First-principles data

Formula	Case	Functional	Remark	C-N bond distance [Å]	Minimum C–C bond length [Å]	Upper end of the C–C bond-length range [Å]	z − z(top heavy atom of the adsorbate-free surface) [Å]
clean Mo(110) surface	C atom (in C10H24N3W; bonded to N and 3 C; one of 2 alike) of reacted W(NtBu)2(NMe2)2 (split into C10H24N3W (on Mo) and C2H6N (on Mo)), coverage = 0.65/nm2	r²SCAN+rVV10	other products may be lower	1.51	1.52	1.53	3.1